First-principles data

Crystal	Space group	System	Functional	Surface energy [J/m²]
FeSi	Pm-3m	(110) surface, 13.5 Å film	r²SCAN	1.88
YLiS2	I41/amd, #141	(110) facet, 9.5 Å film	HSE	0.94
AlGa4P4As	I-4m2, #119	(100) facet, 3.9 Å film	r²SCAN	0.69
Mo3W2Nb2	C2/m, #12	(100) facet, 9.9 Å film	r²SCAN	3.30